First-principles data

HSE06+D3(BJ) predicts that gray As (+4.5% uniaxial strain parallel to [11-20]) has an E(ε) − E(0) of 15.57 meV per atom and a stress along the uniaxial loading direction (positive for tension) of 5.395 GPa.
MACE-MPA-0 (machine-learned potential) predicts that tetragonal Cr2B (biaxially strained by -1% in the (001) plane) has an E(ε) − E(0) of 3.516 meV per atom and a mean in-plane stress σ∥ (positive = tensile) of -6.019 GPa.